First-principles data

h-BN in P63/mmc, palladium replacing boron (PdB), in the growth that favours it most, with chemical potentials relative to the elements of 0 eV for Pd and -1.77 eV for B
functional: r2SCAN+rVV10 with HSE06 band edges
remark: not converged with the cell's size; not checked against measurements
formation energy with Fermi level at valence band top (charge +1): 5.36 eV
formation energy with Fermi level at valence band top (charge 0): 6.90 eV
formation energy with Fermi level at valence band top (charge -1): 9.90 eV
formation energy with Fermi level at valence band top (charge -2): 14.31 eV
formation energy with Fermi level in mid gap: 6.90 eV

SiO2/Si(110), Si atom (bonded to 4 O at 1.61 to 1.63 Å; 4.9 Å from the defect's centre; 5.0 Å into the amorphous SiO2 from the interface) at a Si dangling bond (backed by three O) (charge 0; spin moment 1 μB; 4.3 Å into the amorphous SiO2 from the interface) in a stack
functional: r2SCAN ΔSCF on HSE06 geometries
remark: atoms' shifts narrowly missed their lab check; one small model of the interface; the mean of any spin-split line; the frozen core made Si's shifts 12% too large in test molecules; includes this model's interface dipole
core-level Si 2p binding-energy shift (relative to the mean line inside the Si without the defect): 4.08 eV

InGaZnO4:Ti (R3m, 25% substitution on the Zn site, [Ti] = 3.1×10²¹ cm⁻³), crystal with Ga and Zn in separate layers, periodic array of neutral dopants, at the undoped r2SCAN lattice, no spin-orbit coupling
functional: r²SCAN
remark: not checked against measurements; the band is ill-defined, so it's taken as rigid; dopant states pin the Fermi level, so the carrier count is an estimate
Fermi level above the conduction band edge: 1.837 eV

amorphous InGaZnO4 of low density (5.24 g/cm³), O atom (bonded to 3 In and 1 Ga; 3.18 Å from the defect) at interstitial H (charge +1; as a hydroxyl; nearest metals In at 2.6 Å, In at 2.7 Å, In at 2.7 Å, Zn at 2.7 Å and Zn at 3.6 Å)
functional: HSE06 on r2SCAN geometries
remark: such values missed their lab check; a learned potential made the glass
quadrupole coupling C_Q of ¹⁷O: -2.58 MHz

loss of one Br atom from adsorbed SiBrCl to the surface, forming SiCl* and Br*, on Si-terminated Mo3Si(110)
functional: r2SCAN+rVV10//rev-vdW-DF2
remark: the same calculation in rev-vdW-DF2 missed its lab check
activation barrier from the adsorbed reactant: 0.34 eV

model SiOCH: methylated a-SiO2, 2.8 Si-CH3 nm⁻², 1.4 OH nm⁻², 3-hexyne adsorbed, 1.45 nm² cell
functional: transition-state theory on HSE06-D3(BJ)//r2SCAN+rVV10
remark: not checked against measurements; one patch of a glass that a learned potential made; the slab may have a lower form
Arrhenius activation energy of molecular desorption (250 °C): 0.74 eV
log10 of the rate constant of molecular desorption in s⁻¹ (150 °C): 7.8
log10 of the rate constant of molecular desorption in s⁻¹ (250 °C): 9.5
log10 of the rate constant of molecular desorption in s⁻¹ (350 °C): 10.7
log10 of the rate constant of molecular desorption in s⁻¹ (450 °C): 11.4

h-BN-like Al0.75Sc0.25N with 8.33% Y substitution on the cation sublattice, layers constrained to be planar, clamped to the wurtzite phase's (0001) plane at 0% biaxial strain, one quasi-random Al32Sc12Y4N48 cell
functional: HSE06 on r2SCAN+rVV10 geometries
remark: this method missed its lab check
calculated band gap (counting any defect levels): 2.56 eV

gaseous HfCp2(NH2)2, name: diamidobis(cyclopentadienyl)hafnium
functional: ωB97M-V//ωB97X-D3(BJ)
change in the cation's energy on relaxing from the neutral's geometry: -0.36 eV

the gas-phase dissociation GeMe2(SiH3)⁻ → GeMe(SiH3) + CH3⁻
functional: ωB97M-V//ωB97X-D3(BJ)
remark: not checked against measurements
dissociation energy at 0 K: 3.79 eV

entrance-channel complex of the gas-phase SiH2Cl2 + AlH3 → SiH3Cl + AlH2Cl exchange reaction, singlet
functional: ωB97M-V//ωB97X-D3(BJ)
remark: not checked against measurements
enthalpy at 298 K relative to the separated reactants: -32.3 kJ/mol

β-Si3N4(0001) slab capped with 6.0 OH/nm² and 6.0 NH/nm², etch step (*N)SiF3 + HF(g) + NH3(g) → *NH + NH3(g) + SiF4(g) (HF breaking the last Si-N back bond, with NH3 as the proton's relay; once the site has reacted with 2 HF), 1.50 nm² cell
functional: RPBE//r2SCAN+rVV10
remark: r2SCAN+rVV10 missed its lab check on barriers; a lower adsorbed state, with the proton already passed, may exist; a proton is already shared or passed in the adsorbed state; the surface is metastable, as it has a lower form
activation barrier (from the adsorbed state): 1.57 eV

splitting of chemisorbed CHOH into adsorbed COH and a hydrogen adatom on Si-terminated MoSi2(112) with the tetragonal structure
functional: r2SCAN+rVV10//rev-vdW-DF2
remark: not checked against measurements; the surface itself rearranges
reaction energy (each species adsorbed separately): -0.03 eV

protonolysis channel of the gas-phase MoCl5 + (CH3)3CNH2 reaction leading to Mo((CH3)3CNH)Cl4 + HCl
functional: PW6B95-D3(BJ)//ωB97X-D3(BJ)
remark: the same calculation in ωB97M-V missed its lab check on activation energies
activation enthalpy at 298 K (from separated reactants, doublet path): 15.1 kJ/mol

the gas-phase dissociation IrMe(CO)2⁻ → IrMe(CO)⁻ + CO
functional: ωB97M-V//ωB97X-D3(BJ)
remark: not checked against measurements
dissociation energy at 0 K: 1.30 eV

gas-phase reaction AlMeCl2 + HF → AlFCl2 + CH4
functional: r2SCAN-D4//PBE0-D3(BJ)
reaction enthalpy at 298 K: -166.4 kJ/mol

elementary step CH3NCH* + * → CH3NC* + H* on Ru(0001)
functional: rev-vdW-DF2
remark: this method missed its lab check
activation barrier from the adsorbed reactant: 0.75 eV